First-principles data

Q: What does HSE06 give for Mo3InCd2Se8 (space group R-3m)?
A: The computed energy band gap is 1.58 eV.

Task: estimate the r2SCAN result for the (001) facet of Hf3Ba4O10 (space group I4/mmm).
Answer: valence band maximum below the vacuum level 4.00 eV